| Formula | System | Functional | Remark | ion-clamped dielectric constant in the a direction | Electronic dielectric constant ε∞ along b | High-frequency dielectric constant along c |
|---|---|---|---|---|---|---|
| Ba4Hf3O10 in the Ruddlesden-Popper structure | I4/mmm, zero stress, ideal RP cell axes, a ≤ b | DFT (LDA) | the same calculation in PBEsol on the r2SCAN+rVV10 structure missed its lab check; its symmetry isn't settled | 4.59 | 4.59 | 4.64 |
| perovskite BaTiO3 with 7 Sn for Ti in 8 formula units | one quasi-random cell, stress-free, space group Pm-3m, pseudocubic axes a ≤ b ≤ c | DFT (PBEsol) | the same calculation in PBEsol on the r2SCAN+rVV10 structure missed its lab check; its symmetry isn't settled | 4.97 | 4.97 | 4.97 |
| rutile TiO2 | film orientation: (001), imposed fraction of misfit to IrO2: 25%, space group: P42/mnm, axes: ideal rutile with a ≤ b | PBEsol on r²SCAN+rVV10 geometries | this method missed its lab check | 7.47 | 7.47 | 8.81 |
| BaTiO3 with the perovskite structure | pseudomorphic (111) layer, equibiaxial strain -2%, crystal symmetry R3m, pseudocubic axis convention a ≤ b ≤ c | DFT (LDA) | the same calculation in PBEsol on the r2SCAN+rVV10 structure missed its lab check | 6.52 | 6.52 | 6.53 |
| rutile TiO2 with 1 Er_Ti and 1 H_i per 8-f.u. cell | most stable of the configurations tested, unstressed P1 structure, axes as in ideal rutile with a ≤ b | PBEsol on r²SCAN+rVV10 geometries | this method missed its lab check | 6.27 | 6.33 | 7.13 |
| superlattice of alternating (111) layers of rock-salt MgO and BeO | 1 and 1 cation planes in turn, stress-free, space group R32, pseudocubic axes a ≤ b ≤ c | DFT (LDA) | the same calculation in PBEsol on the r2SCAN+rVV10 structure missed its lab check; the rock-salt cell is probably only metastable; the structure is a saddle, not a minimum | 3.36 | 3.36 | 3.36 |
| perovskite SrZrO3 | stress-free, space group Pnma, pseudocubic axes a ≤ b ≤ c | DFT (PBEsol) | the same calculation in PBEsol on the r2SCAN+rVV10 structure missed its lab check | 4.65 | 4.68 | 4.68 |
| Sr3Hf2O7 in the Ruddlesden-Popper structure | (001) film at +2% biaxial strain, space group Cmc21, the ideal Ruddlesden-Popper cell's axes a ≤ b | DFT (PBEsol) | the same calculation in PBEsol on the r2SCAN+rVV10 structure missed its lab check | 4.21 | 4.21 | 4.16 |
| anatase TiO2 with 1 Zn for Ti and 2 F for O in 8 formula units | lowest arrangement found, stress-free, space group P-42m, the ideal anatase cell's axes a ≤ b | PBEsol on r²SCAN+rVV10 geometries | this method missed its lab check | 5.89 | 5.89 | 5.83 |
| anatase TiO2 with 1 Zn for Ti and 1 O vacancy in 12 formula units | lowest arrangement found, stress-free, space group Cm, the ideal anatase cell's axes a ≤ b | PBEsol on r²SCAN+rVV10 geometries | this method missed its lab check | 6.38 | 5.90 | 5.90 |
| LaLuO3 with the perovskite structure | biaxially strained (001) film, ε = +2%, space group P21/m, pseudo-cubic frame with a ≤ b | DFT (PBEsol) | the same calculation in PBEsol on the r2SCAN+rVV10 structure missed its lab check | 4.71 | 4.48 | 4.67 |
| CaTiO3 with the perovskite structure | film orientation (110), biaxial strain -2%, space group Pnma (No. 62), pseudocubic frame with a ≤ b | DFT (LDA) | the same calculation in PBEsol on the r2SCAN+rVV10 structure missed its lab check | 6.28 | 6.28 | 6.31 |
| perovskite cell of 8 BaZrO3 units with 4 of its barium atoms replaced by calcium | stress-free crystal modeled by one SQS with Pm symmetry, pseudocubic lattice constants a ≤ b ≤ c | DFT (PBEsol) | the same calculation in PBEsol on the r2SCAN+rVV10 structure missed its lab check | 4.84 | 4.80 | 4.84 |
| anatase polymorph of TiO2 with 1 Mg and 2 Ta incorporated substitutionally at Ti sites for every 16 formula units | most stable configuration found, cell and ions fully relaxed, P-4m2 symmetry, ideal anatase axes (a ≤ b) | PBEsol on r²SCAN+rVV10 geometries | this method missed its lab check | 6.39 | 6.39 | 5.79 |
| (Sr, H) co-doped anatase TiO2 (1 Sr_Ti + 2 H_i in 16 f.u.) | most stable of the configurations tested, unstressed, C2 space group, axes in the ideal anatase setting with a ≤ b | PBEsol on r²SCAN+rVV10 geometries | this method missed its lab check | 6.29 | 6.29 | 5.81 |
| perovskite SrTiO3 with 1 La for Sr and 1 Li for Sr in 4 formula units | lowest arrangement found, stress-free, space group Cm, pseudocubic axes a ≤ b ≤ c | PBEsol on r²SCAN+rVV10 geometries | this method missed its lab check | 5.97 | 5.80 | 5.74 |
| (111) SrTiO3/CaHfO3 perovskite SL | 3 and 1 cation planes in turn, stress-free, space group R3, pseudocubic axes a ≤ b ≤ c | DFT (PBEsol) | the same calculation in PBEsol on the r2SCAN+rVV10 structure missed its lab check | 5.55 | 5.56 | 5.55 |
| SrTiO3-based perovskite alloy with 1 La on the Sr sublattice and 1 Al on the Ti sublattice per 4 formula units | lowest arrangement found, (111) film at +2% biaxial strain, space group P1, pseudocubic axes a ≤ b ≤ c | DFT (LDA) | the same calculation in PBEsol on the r2SCAN+rVV10 structure missed its lab check; for one orientation of the dopants | 5.67 | 5.78 | 5.75 |
| rutile TiO2 supercell (8 formula units) with 1 Hf substituting for Ti | film orientation: (101), in-plane lattice: clamped to IrO2, space group: P-1, axes: ideal rutile cell | DFT (PBEsol) | the same calculation in PBEsol on the r2SCAN+rVV10 structure missed its lab check; for one orientation of the dopants | 7.03 | 6.75 | 8.08 |
| a (101) superlattice of rutile TiO2 and SnO2 | 1 and 1 cation planes in turn, stress-free, space group Pc, the ideal rutile cell's axes | DFT (PBEsol) | the same calculation in PBEsol on the r2SCAN+rVV10 structure missed its lab check | 5.42 | 5.59 | 6.29 |
| rutile TiO2 | film with +2% biaxial strain in the (111) plane, C2 symmetry, ideal rutile frame with a ≤ b | DFT (PBEsol) | the same calculation in PBEsol on the r2SCAN+rVV10 structure missed its lab check; functionals give different space groups | 6.84 | 6.84 | 8.59 |
| rutile TiO2 with 1 Y for Ti and 1 interstitial H in 16 formula units | lowest arrangement found, stress-free, space group P1, the ideal rutile cell's axes a ≤ b | DFT (LDA) | the same calculation in PBEsol on the r2SCAN+rVV10 structure missed its lab check; the rutile cell can't hold a distortion that may lower it | 6.95 | 6.98 | 8.15 |
| perovskite SrTiO3 supercell of 8 formula units with 1 Ti replaced by Zn and another 2 by Nb | most stable configuration found, fully relaxed, P1 symmetry, pseudocubic a ≤ b ≤ c | PBEsol on r²SCAN+rVV10 geometries | this method missed its lab check; functionals give different space groups | 5.78 | 5.79 | 5.68 |
| rutile TiO2 | film orientation: (001), imposed fraction of misfit to RhO2: 25%, space group: P42/mnm, axes: ideal rutile with a ≤ b | DFT (PBEsol) | the same calculation in PBEsol on the r2SCAN+rVV10 structure missed its lab check | 7.42 | 7.42 | 8.81 |
| Be-doped rock-salt MgO (2 Be replacing Mg in 16 formula units) | one special quasirandom structure, (001) film biaxially strained by +1%, space group P1, pseudocubic a ≤ b | DFT (LDA) | the same calculation in PBEsol on the r2SCAN+rVV10 structure missed its lab check | 3.15 | 3.17 | 3.13 |
| periodically repeated stack of (001)-oriented TiO2 and HfO2 layers on a common anatase lattice | 3 and 1 cation planes in turn, stress-free, space group C2, the ideal anatase cell's axes a ≤ b | DFT (PBEsol) | the same calculation in PBEsol on the r2SCAN+rVV10 structure missed its lab check | 6.05 | 6.05 | 5.49 |
| rutile TiO2 supercell (8 formula units) with 1 Zr substituting for Ti | (001) film, 0% biaxial strain, space group C2/m, ideal rutile axes with a ≤ b | DFT (LDA) | the same calculation in PBEsol on the r2SCAN+rVV10 structure missed its lab check | 6.93 | 6.93 | 8.22 |
| SrSnO3 with the perovskite structure | film orientation (001), biaxial strain +2%, space group Pnma (No. 62), pseudocubic frame with a ≤ b | DFT (PBEsol) | the same calculation in PBEsol on the r2SCAN+rVV10 structure missed its lab check | 4.65 | 4.65 | 4.55 |
| perovskite cell of 4 SrTiO3 units with 1 of its strontium atoms replaced by cadmium | stress-free, space group Cm, pseudocubic axes a ≤ b ≤ c | PBEsol on r²SCAN+rVV10 geometries | this method missed its lab check | 6.42 | 6.65 | 6.39 |
| perovskite cell of 4 SrTiO3 units with 3 of its strontium atoms replaced by barium | lowest arrangement found, (001) film at +2% biaxial strain, space group Pmm2, pseudocubic axes a ≤ b | PBEsol on r²SCAN+rVV10 geometries | this method missed its lab check; for one orientation of the dopants | 5.56 | 5.56 | 6.13 |
| Sr5Ti4O13 in the Ruddlesden-Popper structure | (001) film at 0% biaxial strain, space group Ccce, the ideal Ruddlesden-Popper cell's axes a ≤ b | DFT (LDA) | the same calculation in PBEsol on the r2SCAN+rVV10 structure missed its lab check | 5.88 | 5.88 | 5.69 |
| Zr-doped anatase TiO2 (6 Zr replacing Ti per 8 f.u.) | single SQS, zero stress, space group P-1, ideal anatase axes with a ≤ b | DFT (LDA) | the same calculation in PBEsol on the r2SCAN+rVV10 structure missed its lab check | 5.05 | 5.08 | 4.72 |